DFT results

Q: What does HSE06 hybrid DFT give for ZnSc3AsTe4 (P1)?
A: The calculated Eg (direct) is 2.314 eV.

Task: estimate the DFT (PBEsol) result for AuAgS4 (P2/c).
Answer: calculated Eg (direct) 0.756 eV

Task: estimate the HSE06 hybrid DFT result for InAl5As5Sb (Cm) (under uniaxial strain of -0.8% in the [010] direction).
Answer: calculated Eg (direct) 1.693 eV, strain energy 0.534 meV per atom and uniaxial normal stress (compression negative) -0.845 GPa

Q: What does B3LYP give for Cd3SbCl3 (Pm)?
A: The calculated Eg (direct) is 1.748 eV.